Computed values

PET-OMat-S (machine-learned potential) gives KYSSe [R3m] an atomic volume of 27.8 Å³ per atom.
DFT-PBEsol predicts that TaNi2Al [P4/mmm] has an atomic volume of 12.8 Å³ per atom.
MACE-MPA-0 (machine-learned potential) gives HgBiOTe [C2] an atomic volume of 25.4 Å³ per atom.
PET-MAD-S 1.6 (machine-learned potential) gives GeSi3 [Cmcm] an atomic volume of 20.7 Å³ per atom.